First-principles data

r²SCAN predicts that CaBaCs$_{2}$H$_{6}$ (space group Fm$\bar{3}$m) has a density of 3.23 g/cm3, a signed distance to the hull of all other phases (positive above) of 44 meV/atom and an energy of cohesion of 2.41 eV per atom.
r²SCAN gives SnBa$_{3}$Ge$_{3}$Se (space group Pnma) a density of 5.13 g/cm3, a signed distance to the hull of all other phases (positive above) of 29 meV/atom and an energy of cohesion of 4.00 eV per atom.
r²SCAN gives Heusler MnFe$_{2}$Si a density of 7.49 g/cm3, a signed distance to the hull of all other phases (positive above) of 85 meV/atom, an energy of cohesion of 4.49 eV per atom and an electronic DOS g(E$_{F}$) of 0.58 per eV per atom.
r²SCAN+rVV10 gives Hf6AgHg (space group Pm-3) a density of 13.97 g/cm3, a signed distance to the hull of all other phases (positive above) of 89 meV/atom, an energy of cohesion of 5.53 eV per atom and an electronic DOS g(E$_{F}$) of 0.86 per eV per atom.
r²SCAN predicts that Ba$_{2}$Li$_{2}$KH$_{5}$Cl$_{2}$ (space group I4/mmm) has a density of 3.06 g/cm3, a signed distance to the hull of all other phases (positive above) of 68 meV/atom and an energy of cohesion of 2.97 eV per atom.
In the lab, HgNi (AuCu (L1_0) type, P4/mmm) shows a density of 15.4 g/cm³ (X-ray density, X-ray diffraction). r²SCAN gives HgNi (space group Pm$\bar{3}$m) a density of 14.30 g/cm3, an energy of cohesion of 2.33 eV per atom and an electronic DOS g(E$_{F}$) of 0.578 per eV per atom.
r²SCAN gives Zr24RuW7N48 (space group Cm) a density of 7.08 g/cm3 and an energy of cohesion of 6.73 eV per atom.
r²SCAN gives Nb$_{2}$Sn$_{2}$O$_{7}$ (space group C2/c) a density of 5.29 g/cm3, a signed distance to the hull of all other phases (positive above) of 30 meV/atom and an energy of cohesion of 5.91 eV per atom.
r²SCAN predicts that In$_{2}$BeO$_{4}$ (space group Pnma) has a density of 6.33 g/cm3, a signed distance to the hull of all other phases (positive above) of 34 meV/atom and an energy of cohesion of 4.99 eV per atom.
r²SCAN gives W$_{3}$Al$_{2}$Li$_{2}$TeO$_{16}$ (space group Cmm2) a density of 6.75 g/cm3, a signed distance to the hull of all other phases (positive above) of 70 meV/atom and an energy of cohesion of 5.72 eV per atom.
When AlCuSiTe4 (tetragonal) is measured, the density is 4.86 g/cm³ (calculated from X-ray cell). r²SCAN+rVV10 gives AlCuSiTe$_{4}$ (space group Pc) a density of 5.20 g/cm3, a signed distance to the hull of all other phases (positive above) of 21 meV/atom and an energy of cohesion of 3.49 eV per atom.
Experiment gives HfSiTe (P4/nmm) a density of 8.47 g/cm³ (calculated from lattice parameters). r²SCAN+D4 gives hafnium silicon telluride (HfSiTe) (space group P$\bar{3}$m1) a density of 7.97 g/cm3, a signed distance to the hull of all other phases (positive above) of 155 meV/atom and an electronic DOS g(E$_{F}$) of 0.24 per eV per atom.
r²SCAN gives cubic perovskite CrBaO$_{3}$ a density of 6.58 g/cm3, a signed distance to the hull of all other phases (positive above) of 117 meV/atom, an energy of cohesion of 5.39 eV per atom and an electronic DOS g(E$_{F}$) of 0.54 per eV per atom.
r²SCAN predicts that Zr$_{2}$HfCTe (space group Pnma) has a density of 8.96 g/cm3, a signed distance to the hull of all other phases (positive above) of 183 meV/atom, an energy of cohesion of 6.24 eV per atom and an electronic DOS g(E$_{F}$) of 0.27 per eV per atom.
r²SCAN gives SnInZnN$_{3}$ (space group Pnnm) a density of 6.61 g/cm3, a signed distance to the hull of all other phases (positive above) of 21 meV/atom and an energy of cohesion of 3.65 eV per atom.
r²SCAN+U predicts that Ti$_{7}$Mg$_{3}$LiPO$_{16}$ (space group P1) has a density of 3.84 g/cm3 and a signed distance to the hull of all other phases (positive above) of 139 meV/atom.